First-principles data

Crystal & Case & Method & Remark & ΔH_298K for the reaction [eV] \\
\hline
reaction Cu(acac)2(g) + H2(g) → Cu(s) + 2 Hacac(g) & Hacac: acetylacetone (enol), acac: acetylacetonate & ωB97M(2) with measured sublimation enthalpies & the same calculation in ωB97M-V missed its lab check & -0.95 \\
reaction 6 Al(C2H5)3(g) + 1/2 [ScI3]2(g) → Al3Sc(s) + 3 Al(C2H5)2I(g) + 6 C2H4(g) + 6 C2H6(g) & - & ωB97M(2) with measured sublimation enthalpies and rev-vdW-DF2's formation energy of the solid & the same calculation in ωB97M-V missed its lab check & 0.57 \\
the reaction RuF5(g) + 5/6 Al(CH3)3(g) → Ru(s) + 5/6 AlF3(g) + 5/2 CH3F(g) & - & CCSD(T) with measured sublimation enthalpies & - & -7.96 \\
reaction Pt(MeCp)(CH3)3(g) + 13 O2(g) → Pt(s) + 9 CO2(g) + 8 H2O(g) & - & ωB97M-V with measured sublimation enthalpies & this method missed its lab check & -57.76 \\
reaction Ni(CH2CHCH2)2(g) + 3 SiH3Cl(g) → NiSi2(s) + SiCl3CH2CHCH2(g) + CH3CHCH2(g) + 4 H2(g) & - & ωB97M(2) with measured sublimation enthalpies and rev-vdW-DF2's formation energy of the solid & the same calculation in ωB97M-V missed its lab check & -2.14 \\
overall deposition reaction MoOCl$_4$(g) + 7 SiHCl$_3$(g) → MoSi$_2$(s) + 4 SiCl$_4$(g) + SiCl$_3$OH(g) + 6 HCl(g) & - & ωB97M-V with measured sublimation enthalpies and rev-vdW-DF2's formation energy of the solid & this method missed its lab check & -2.14 \\
the reaction W(C6H6)2(g) + 3 H2(g) → W(s) + C6H6(g) + 3 C2H4(g) & - & CCSD(T) with measured sublimation enthalpies & - & -1.53 \\
overall reaction WCl$_6$(g) + 10 SiH$_3$Cl(g) = WSi$_2$(s) + 8 SiCl$_2$(g) + 15 H$_2$(g) & - & CCSD(T) with measured sublimation enthalpies and rev-vdW-DF2's formation energy of the solid & - & 5.58 \\
gas–solid reaction 5 Ti(C$_6$H$_6$)$_2$(g) + 3 SiH$_4$(g) → Ti$_5$Si$_3$(s) + 10 C$_6$H$_6$(g) + 6 H$_2$(g) & - & CCSD(T) with measured sublimation enthalpies and rev-vdW-DF2's formation energy of the solid & - & -6.03 \\
the reaction NiCp(NO)(g) + SiCl4(g) + 5 H2(g) → NiSi(s) + CpH(g) + 4 HCl(g) + NH3(g) + H2O(g) & - & ωB97M(2) with measured sublimation enthalpies and rev-vdW-DF2's formation energy of the solid & the same calculation in ωB97M-V missed its lab check & -0.74 \\
reaction 1/2 [RhCl(PF3)2]2(g) + 1/4 [AlH(CH3)2]2(g) → Rh(s) + 1/2 Al(CH3)Cl2(g) + 2 PF3(g) + 1/2 CH4(g) & - & ωB97M-V with measured sublimation enthalpies & this method missed its lab check & -0.63 \\
reaction 2 Ti(N(CH3)2)2Cl2(g) + 2 SiH4(g) → TiSi2(s) + TiCl4(g) + 4 CH3NCH2(g) + 6 H2(g) & - & ωB97M(2) with measured sublimation enthalpies and rev-vdW-DF2's formation energy of the solid & the same calculation in ωB97M-V missed its lab check & 4.81 \\